Simulation summary

| Crystal | Symmetry | Case | Functional | Remark | Result |
|---|---|---|---|---|---|
| TaMn2Ga | P4/mmm | - | DFT (PBEsol) | - | density of states N(E) averaged over approximately E_F ± 0.4 eV 0.704 states/eV per atom; spin polarization near E_F -59.01 %; maximum spin magnetic moment on a single atom 1.244 μB |
| Nb2IrPt5 | I4/mmm | - | HISS | - | density of states N(E) averaged over approximately E_F ± 0.4 eV 0.651 states/eV per atom; highest zone-center phonon frequency of the computed cell 183.9 cm⁻¹; formation energy referenced to the Pm-3m phases of NbIr3 and NbPt3 -9.243 meV atom⁻¹ |
| Hf5S3Se5Te2 | P3m1 | (0001)-plane biaxial strain: +1.5% | DFT-LDA | - | density of states N(E) averaged over approximately E_F ± 0.4 eV 0.213 states/eV per atom |
| rock-salt VC | Fm-3m | - | DFT (PBEsol) | - | density of states N(E) averaged over approximately E_F ± 0.4 eV 0.545 states/eV per atom; highest zone-center phonon frequency of the computed cell 654.6 cm⁻¹ |
| Ti3TaNb2W3Al3 | Cmm2 | - | rSCAN | - | density of states N(E) averaged over approximately E_F ± 0.4 eV 0.535 states/eV per atom |
| CdPb3Se4 | Pm-3m | - | HSEsol | - | density of states N(E) averaged over approximately E_F ± 0.4 eV 0.079 states/eV per atom; Hill shear modulus 30.68 GPa; polycrystalline Young's modulus (Hill) 78.35 GPa; highest zone-center phonon frequency of the computed cell 103.4 cm⁻¹; ν_H 0.277; longitudinal acoustic velocity (polycrystalline average) 3.500 km/s |
| LaNiB2 | Amm2 | - | AM05+U | - | density of states N(E) averaged over approximately E_F ± 0.4 eV 0.584 states/eV per atom |
| ordered NbSe0.5S0.5 | Pmm2 | - | WC | - | density of states N(E) averaged over approximately E_F ± 0.4 eV 0.625 states/eV per atom |
| Mn2B | I4/mcm | - | DFT-LDA | - | density of states N(E) averaged over approximately E_F ± 0.4 eV 0.923 states/eV per atom |
| Ti4SnGeAs2Te4 | I-42m | at 1.5 GPa | rVV10 | - | density of states N(E) averaged over approximately E_F ± 0.4 eV 0.619 states/eV per atom |
| Ti2AlAg | P4/mmm | - | LDA (VWN) | - | density of states N(E) averaged over approximately E_F ± 0.4 eV 1.164 states/eV per atom |
| PbSi2 | P2/m | lattice fixed to that of SnSi2 | HSE06 hybrid DFT | - | density of states N(E) averaged over approximately E_F ± 0.4 eV 0.080 states/eV per atom |
| Ba2Ag6SnPb | Amm2 | - | HSEsol | - | density of states N(E) averaged over approximately E_F ± 0.4 eV 0.321 states/eV per atom |
| FeB2 | Pmmn | - | DFT (PBEsol) | - | density of states N(E) averaged over approximately E_F ± 0.4 eV 0.363 states/eV per atom |
| PdAl2 | Fm-3m | - | SCAN+rVV10 | - | density of states N(E) averaged over approximately E_F ± 0.4 eV 0.385 states/eV per atom |
| ZrSnTi2Te8 | C2/m | - | vdW-DF3-opt1 | - | density of states N(E) averaged over approximately E_F ± 0.4 eV 0.523 states/eV per atom |
| Rh4Co | C2/m | - | AM05 | - | density of states N(E) averaged over approximately E_F ± 0.4 eV 1.344 states/eV per atom; spin polarization near E_F -6.73 %; maximum spin magnetic moment on a single atom 1.679 μB |
| Fe3CoNi | Cmcm | - | HSE06 hybrid DFT | doubtful: it relaxed to a cell whose proportions differ from the given one's by over 8% | density of states N(E) averaged over approximately E_F ± 0.4 eV 0.276 states/eV per atom; spin polarization near E_F -20.92 %; maximum spin magnetic moment on a single atom 3.195 μB; formation energy referenced to the Fmmm phases of Fe3Co2 and Fe3Ni2 25.50 meV atom⁻¹ |
| Re3MoSe2Te6 | P3m1 | - | rVV10 | - | density of states N(E) averaged over approximately E_F ± 0.4 eV 0.671 states/eV per atom; spin polarization near E_F 14.47 %; maximum spin magnetic moment on a single atom 0.647 μB |
| MoIr3Al2 | P4/mmm | - | vdW-DF-cx | - | density of states N(E) averaged over approximately E_F ± 0.4 eV 0.349 states/eV per atom |
| TiTa2C3 | C2/m | - | TM | - | density of states N(E) averaged over approximately E_F ± 0.4 eV 0.299 states/eV per atom |
| Ga2InNSbAs | Cm | - | vdW-DF-C09 | - | density of states N(E) averaged over approximately E_F ± 0.4 eV 0.073 states/eV per atom; formation energy referenced to the Imm2 phases of Ga2InNSb2 and Ga2InNAs2 14.52 meV atom⁻¹ |
| HfV2InC | P4/mmm | - | vdW-DF2 | - | density of states N(E) averaged over approximately E_F ± 0.4 eV 0.987 states/eV per atom |
| CuAuIn4 | P4/mmm | - | rMS-RPBEl | - | density of states N(E) averaged over approximately E_F ± 0.4 eV 0.309 states/eV per atom |
| BaSrPd2Ge6 | Amm2 | - | SCAN+rVV10 | - | density of states N(E) averaged over approximately E_F ± 0.4 eV 0.325 states/eV per atom; formation energy referenced to the I4mm phases of BaPdGe3 and SrPdGe3 2.304 meV atom⁻¹ |
| Ca4Cu4SbAs3 | I4mm | under 20 GPa pressure | DFT (PBEsol) | - | density of states N(E) averaged over approximately E_F ± 0.4 eV 0.151 states/eV per atom |
| NiCuSn2 | P-3m1 | - | SOGGA | - | density of states N(E) averaged over approximately E_F ± 0.4 eV 0.421 states/eV per atom |
| MnFeAgAl3 | I4/mmm | - | PBEsol+SOC | - | density of states N(E) averaged over approximately E_F ± 0.4 eV 0.717 states/eV per atom; maximum spin magnetic moment on a single atom 1.870 μB; largest orbital moment magnitude on any atom 0.034 μB |
| Fe4BiAs | Imma | - | r2SCAN meta-GGA | - | density of states N(E) averaged over approximately E_F ± 0.4 eV 0.471 states/eV per atom; spin polarization near E_F -24.79 %; maximum spin magnetic moment on a single atom 2.968 μB |
| Mn6Se4TeS | Cm | - | vdW-DF2 | - | density of states N(E) averaged over approximately E_F ± 0.4 eV 0.701 states/eV per atom; spin polarization near E_F -47.97 %; maximum spin magnetic moment on a single atom 4.291 μB |
| LaRh2NiB | P4/mmm | - | LAK | - | density of states N(E) averaged over approximately E_F ± 0.4 eV 0.207 states/eV per atom |
| Mg3LaAl8 | P3m1 | - | r2SCAN+SOC | - | density of states N(E) averaged over approximately E_F ± 0.4 eV 0.389 states/eV per atom |